Computed values

formula  space group  system  method  remark  P 2p core-level shift relative to the perfect crystal [eV]  P 2p initial-state CLS vs. defect-free bulk [eV]  final-state contribution to the P 2p core-level shift relative to the perfect crystal [eV]
zinc-blende GaP  F-43m  Pd_Ga center, charge -3, atom: P with 3 Ga at 2.30 Å and 1 Pd at 2.31 Å, 2.3 Å from the defect  r2SCAN ΔSCF  such values missed their lab check, which had only other elements; one k-point can split like atoms by about 0.3 eV  -1.35  -1.34  -0.01